DFT results

Task: estimate the r²SCAN ΔSCF on r²SCAN+rVV10 geometries result for a surface In atom (bonded to 3 P, and to O of the adsorbate; 0.4 Å below the adsorbate-free surface's top heavy atom) beside intact adsorbed RuO4 on clean InP(110) surface (coverage 0.68 × 10¹⁴ cm⁻²) (remark: its lab check passed, but had no case like this; partly dissociated, with a bond stretched by over 18%; at best metastable, as a reacted form is lower).
Answer: core-level In 3d5/2 binding-energy shift (relative to the substrate's own line) -0.18 eV, initial-state part of the In 3d5/2 shift (relative to the substrate's own line) -0.42 eV and final-state (screening) part of the In 3d5/2 shift (relative to the substrate's own line) 0.24 eV

Task: estimate the HSE06 ΔSCF on r²SCAN+rVV10 geometries result for an In atom (in CH3In; bonded to C, and to 2 N of the surface) of reacted InMe3 (split into CH3In (on N) and 2 × CH3 (on Si)) on bare β-Si$_3$N$_4$ (10$\bar{1}$0) surface (coverage 0.76 × 10¹⁴ cm⁻²) (remark: not checked against measurements; other products may be lower).
Answer: core-level In 3d5/2 binding-energy shift (relative to In bonded to 3 C in gaseous InMe3) 1.03 eV

Task: estimate the HSE06 ΔSCF on r²SCAN+rVV10 geometries result for an In atom (in C2H6In; bonded to 2 C, and to 2 O of the surface) of reacted InMe3 (split into C2H6In (on O) and CH3 (on Ge)) on Ge(100)-(2×1):H,OH with one of each on every dimer and all OH along the same edge of the row (coverage 0.78 × 10¹⁴ cm⁻²) (remark: not checked against measurements; other products may be lower).
Answer: core-level In 3d5/2 binding-energy shift (relative to In bonded to 3 C in gaseous InMe3) -0.90 eV

Q: What does HSE06 ΔSCF on r²SCAN+rVV10 geometries give for a surface In atom (bonded to 5 O, and to O of the adsorbate; 1.3 Å below the adsorbate-free surface's top heavy atom; one of 3 alike) beside the adsorbed product of the step OH* + H2O2 → OOH* + H2O on hydroxylated (111) surface of bixbyite-type In$_2$O$_3$ with a bridging OH coverage of 3.4 nm⁻² (coverage 0.56 × 10¹⁴ cm⁻²) (remark: the product may have lower forms)?
A: The core-level In 3d5/2 binding-energy shift (relative to the substrate's own line) is 0.47 eV.